Calculated properties

compound & space group & case & theory & density of states within about 0.4 eV of the Fermi level [states/eV per atom] \\
\hline
zirconium sulfocarbide MAX phase & - & P$_\text{C}$ center, 1 of 8 replaced & GGA-PBEsol & 0.272 \\
Cu$_{2}$TlTe$_{2}$ & I4/mmm & - & GGA-PBEsol & 0.347 \\